Computed values

We ran ωB97M-V//ωB97X-D3(BJ) on O atom loss from the rearranged gas-phase AlOCl₂⁺ ion to give AlCl₂⁺ (remark: not checked against measurements) and found that its dissociation energy at 0 K is 2.15 eV. We ran ωB97M-V//ωB97X-D3(BJ) on the breakup of the free negative ion SiCl₂BrI⁻ into SiCl₂I⁻ and Br fragments (remark: not checked against measurements) and found that its dissociation energy at 0 K is 1.95 eV. When the dissociation of gas-phase C₂H₆⁺ into C₂H₅⁺ and H (parent molecule: ethane) is calculated with ωB97M-V//ωB97X-D3(BJ) (remark: not checked against measurements), the dissociation energy at 0 K is 0.96 eV. We ran ωB97M-V//ωB97X-D3(BJ) on the gas-phase reaction Fe(C₆H₆)⁺ → Fe + C₆H₆⁺ (remark: not checked against measurements; unsure, as CCSD(T) disagrees; a structure keeps a stray imaginary mode) and found that its dissociation energy at 0 K is 3.95 eV. We ran ωB97M-V//ωB97X-D3(BJ) on the gas-phase dissociation Hf(OEt)3⁻ → Hf(OEt)2⁻ + OEt (remark: not checked against measurements; a structure keeps a stray imaginary mode) and found that its dissociation energy at 0 K is 4.94 eV. We ran ωB97M-V//ωB97X-D3(BJ) on the Cl⁻ + ZrBr dissociation channel of isolated ZrClBr⁻ (remark: not checked against measurements; a ground state's spin is unsure) and found that its dissociation energy at 0 K is 3.36 eV. When the gas-phase dissociation Pt(acac)⁻ → Pt + acac⁻ (acac: acetylacetonato) is calculated with ωB97M-V//ωB97X-D3(BJ) (remark: not checked against measurements; a ground state's spin is unsure), the dissociation energy at 0 K is 1.17 eV. We ran ωB97M-V//ωB97X-D3(BJ) on gas-phase elimination of the OH⁻ anion from NiCl(OH)⁻ to leave NiCl (remark: not checked against measurements; an electronic state is unsure) and found that its dissociation energy at 0 K is 4.18 eV.